r2SCAN run on Pt5RhSc4 [C2/m, #12] finished: Re(ε) at 633 nm = -0.99, dielectric loss factor ε″ at 633 nm wavelength = 19
r2SCAN run on InCoMg [Pmmm, #47] finished: Re(ε) at 633 nm = -3.8, dielectric loss factor ε″ at 633 nm wavelength = 20
r2SCAN run on Ga3Ni4Si [R3, #146] finished: Re(ε) at 633 nm = 4.0, dielectric loss factor ε″ at 633 nm wavelength = 27
r2SCAN run on LaPt2Ag2 [I4/mmm] finished: Re(ε) at 633 nm = 4.1, dielectric loss factor ε″ at 633 nm wavelength = 18